Compound & Symmetry & Case & Method & Remark & Result \\
\hline
Sr5Co2N4 & P4/ncc & (100) face, terminated by a half layer of Sr, with SrN beneath, from the bulk band edges & HSE & - & electron affinity 2.1 eV \\
distrontium rhodate & I4_1/acd & neutral V(Rh), Rh-rich limit & r²SCAN & - & formation energy 3.7 eV \\
BaPt2Si2 & C2/c & (110) face, Ba-terminated, with Si beneath & r²SCAN & - & work function 2.6 eV \\
La3CuGeS7 & P6_3 & Cu(La), at the allowed chemical potentials that minimize its formation energy & r2SCAN with HSE06 band edges & further charges may be stable & formation energy with Fermi level in mid gap 1.40 eV \\